DFT results

PET-MAD-S 1.6 (machine-learned potential) gives Ir3CuZn4 (I4/mmm) a ΔHf of -0.22 eV per atom. r2SCAN meta-GGA predicts that Ba8Pt3Pd2 (C2/m, #12) has a ΔHf of -0.64 eV per atom.